Calculated properties

* amorphous InGaZnO4 of low density (5.24 g/cm³), Zn atom (bonded to 4 O at 1.88 to 2.37 Å), defect-free, quenched sample 7: LAK on r2SCAN geometries (remark: such values missed their lab check; a learned potential made the glass) quadrupole coupling C_Q of ⁶⁷Zn 50.6 MHz